Calculated properties

r²SCAN+rVV10 run on SiH2Cl2 on the bare platinum (111) surface, coverage 0.94 per nm², reacted: split into SiCl2 (on Pt) and 2 × H (on Pt), 2 Si-H bonds opened finished: non-local van der Waals contribution to the adsorption energy = -0.45 eV
r²SCAN+rVV10 run on AlMe3 adsorbed on bare Si0.5Ge0.5(100), with buckled dimers (p(2×2)), coverage 0.82 per nm², reacted: split into AlC2H6 (on Ge and Si) and CH3 (on Si), 1 Al-C bond opened (remark: one random arrangement of the alloy) finished: non-local van der Waals contribution to the adsorption energy = -0.40 eV